Simulation summary

Task: estimate the HSE06 on r2SCAN geometries result for an O atom (bonded to 1 In, 1 Ga and 2 Zn; 3.14 Å from the defect) at an O vacancy holding two H (charge 0; as two H on metals; the missing O was bonded to 2 In and 1 Ga; nearest metals Ga at 1.9 Å, In at 2.3 Å, In at 2.3 Å, In at 3.5 Å and Zn at 4.0 Å) in low-density non-crystalline InGaZnO4 (mass density 4.75 g/cm³) (remark: such values missed their lab check; a learned potential made the glass).
Answer: quadrupole coupling C_Q of ¹⁷O -3.52 MHz